We ran rev-vdW-DF2 on TiMo3S6Te2 (space group P3m1) (on the lattice of ZrMo3S6Te2) and found that its calculated bandgap is 0.00 eV.